DFT results

Compound, System, Theory, Remark, Result
hydroxylated (101) face of α-cristobalite SiO2 with 4.9 OH nm⁻² present as single silanols, "band of the antisymmetric Al-O stretch of OH bonded to Al (one mode per cell) at the reacting site before the step Al-O-H* + HfCl4 → Al-O-HfCl3* + HCl (earlier: AlMe3 monomer binds at O-H and loses Me as CH4, then H2O replaces the grafted group's Me with OH, releasing CH4 (twice)), supercell cross-section 1.6 nm²", DFT-PBEsol, "not checked against measurements; rough, from few k-points", "absolute IR intensity A per cell (E ∥ surface, both directions summed) 90 km/mol"
"La2O3(0001) (hexagonal, hydroxylated, 10.0 OH/nm²)", "band of the bend of OH bonded to two La (the highest in wavenumber of 3 such; one mode per cell) at the reacting site before the step O-H* + MoO2Cl2 → O-MoO2Cl* + HCl, supercell cross-section 1.2 nm²", r2SCAN+rVV10, not checked against measurements; one of several forms of this termination, infrared band strength per cell for out-of-plane polarisation 2.0 km/mol
Si(001)-2×1 surface without adsorbates, "band of the scissor of GeH2 bonded to two Ge (mixed with the scissor of GeH2 bonded to Ge; one mode per cell) at the reacting site after the step Ge2H6(g) → Ge2H5* + H* (at the two atoms of one dimer (bare Ge and bare Ge)), supercell cross-section 2.4 nm²", rev-vdW-DF2, not checked against measurements; the product may have lower forms, infrared band strength per cell for out-of-plane polarisation 41 km/mol
amorphous InGaZnO4 with 6.9 OH/nm², "band of the bend of OH bonded to Ga and W (the higher in wavenumber of 2 such; one mode per cell) at the reacting site before the step O-WF5* + H2O → O-WF4(OH)* + HF (earlier: WF6 binds at O-H and loses F as HF), supercell cross-section 1.2 nm²", DFT-PBEsol, "not checked against measurements; one small patch, and a learned potential made the glass", infrared band strength per cell for out-of-plane polarisation 24 km/mol
bare GaN(10-10), "band of the antisymmetric C-H stretch of CH3 bonded to Si (the 2nd highest in wavenumber of 3 such; 2 modes per cell) at the reacting site after the step SiMe3(NMe2) → SiMe3* + NMe2*, 1.0 nm² cell", DFT-PBEsol, not checked against measurements; the product may have lower forms, infrared band strength per cell for out-of-plane polarisation 0.0 km/mol
uncovered (111) face of iridium, "band of the umbrella of CH3 bonded to Pt (the lower in wavenumber of 2 such; 2 modes per cell) at the reacting site after the step Pt(MeCp)Me3 → C9H15Pt* + H* (Pt(MeCp)Me3 dissociates at a C-H bond of the ring's methyl), supercell cross-section 1.0 nm²", r2SCAN+rVV10, not checked against measurements; the product may have lower forms, infrared band strength per cell for out-of-plane polarisation 0.1 km/mol
uncovered (0001) face of ruthenium, "band of the skeletal bend at W bonded to five F and three Ru (mixed with the Ru-F stretch of F bonded to Ru and W; the higher in wavenumber of 2 such; one mode per cell) at the reacting site before the step WF5* → WF4* + F* (earlier: WF6 dissociates at its bond to F), supercell cross-section 1.0 nm²", r2SCAN+rVV10, not checked against measurements, infrared band strength per cell for out-of-plane polarisation 0.0 km/mol
β-Si3N4(10-10) covered with NH2 (4.5 nm⁻²) and NH (4.5 nm⁻²), "band of the antisymmetric C-H stretch of CH3 bonded to Si (6 modes per cell) at the reacting site after the step N-H* + SiMe3(NMe2) → N-SiMe3* + HNMe2, supercell cross-section 1.3 nm²", rev-vdW-DF2, not checked against measurements; the product may have lower forms, infrared band strength per cell for out-of-plane polarisation 23 km/mol
amorphous HfO2 with 6.7 OH/nm², "band of the bend of OH bonded to two Hf (the 2nd highest in wavenumber of 5 such; one mode per cell) at the reacting site before the step O-HfCl3* + H2O → O-HfCl2(OH)* + HCl (earlier: HfCl4 binds at O-H and loses Cl as HCl), supercell cross-section 1.2 nm²", rev-vdW-DF2, "not checked against measurements; one small patch, and a learned potential made the glass", infrared band strength per cell for out-of-plane polarisation 0.2 km/mol
uncovered (111) face of aluminum, "band of the rock of CH3 bonded to N (mixed with the umbrella of CH3 bonded to Si; the highest in wavenumber of 3 such; one mode per cell) at the reacting site after the step SiMe3* → SiMe2* + Me* (earlier: SiMe3(NMe2) dissociates at its bond to NMe2), supercell cross-section 1.1 nm²", r2SCAN+rVV10, not checked against measurements; the product may have lower forms, infrared band strength per cell for out-of-plane polarisation 0.7 km/mol
uncovered (110) face of molybdenum, "band of the antisymmetric deformation of CH3 bonded to three Mo (the higher in wavenumber of 2 such; one mode per cell) at the reacting site after the step NMe2* → NMe* + CH3* (earlier: NMe2 is adsorbed alone), supercell cross-section 1.1 nm²", DFT-PBEsol, not checked against measurements; the product may have lower forms, infrared band strength per cell for out-of-plane polarisation 0.1 km/mol
"Ge(100)-(2×1), with one OH and one H on each dimer, and every OH on the same side of the row", "band of the umbrella of CH3 bonded to N (3 modes per cell) at the reacting site after the step O-H* + Hf(NEtMe)4 → O-Hf(NEtMe)3* + HNEtMe, 1.3 nm² cell", rev-vdW-DF2, not checked against measurements; the product may have lower forms, infrared band strength per cell for out-of-plane polarisation 0.3 km/mol